Simulation summary

AgPbBi (C2/m) by HSE06 => enthalpy of formation 0.1 eV/atom
lithium niobate-type zinc metagermanate by PBEsol => low-frequency dielectric constant 19
BaMgCu2V2O8 (P-3) by PBEsol+DMFT => maximum PM-phase persistent d-shell moment 0.000 Bohr magnetons, maximum short-time (τ = 0) d-shell moment 1.498 Bohr magnetons
barium monosulfide (BaS) (P6_3/mmc) by MS-PBEl => enthalpy of formation -2.1 eV/atom; vs measured: BaS (Fm-3m): formation enthalpy -111.2 kcal/mol (291 K)
Li2NbSbO6 (R-3) by r²SCAN => calculated band gap 3.4 eV
K4GaB3C4 (Imm2) by HSE06 => density of states within about 0.4 eV of the Fermi energy 0.107 states/eV per atom, formation energy referenced to the P63/mmc phases of KBC and KGaC 147.6 meV per atom
Ni4GeSi (P4/mmm) by LDA => atomic volume 12 Å^3/atom
RbMgTlF4 (I4mm), -1.2% biaxial strain in the (001) plane by PBEsol => low-frequency dielectric constant 14